Simulation summary

1. SnO2 [I4_1/amd, #141], in the unit cell of TiO2: HSE03 computed lowest direct band-gap energy E_dir 5.842 eV; vs lab value: unstrained SnO2 (P42/mnm): band gap 3.6 eV (bulk)